DFT results

According to r2SCAN, Nb6CrRh (I4/mmm) has an EFG V_zz (Cr) of -5.92 ×10²¹ V/m², an EFG asymmetry parameter η at the Cr site of 0.00, a modulus of the chromium nuclear quadrupole coupling e²Qq/h of 21.5 MHz and a highest Cr NQR frequency of 10.7 MHz.

According to r2SCAN, CrFeB2 (Amm2) has a 450 nm reflectance of 48 %, a 550 nm reflectance of 54 %, a 633 nm reflectance of 55 % and a 650 nm reflectance of 55 %.

According to r²SCAN+rVV10, K3Au3Sb2 (R-3m) has a conduction-band density-of-states effective mass of 0.43 mₑ, a conduction band effective density of states N_c at 300 K of 7.1e+18 per cm³, an energy of the next conduction band above the lowest one of 0.79 eV, a hole mass of 0.53 mₑ, a density of states effective mass of holes of 2.0 mₑ and a VB effective density of states at 300 K of 7.3e+19 per cm³.

According to r²SCAN+rVV10, Ca2BiSb2 (P4/mbm) has a 450 nm reflectance of 51 %, a 550 nm reflectance of 52 %, a 633 nm reflectance of 49 % and a 650 nm reflectance of 48 %.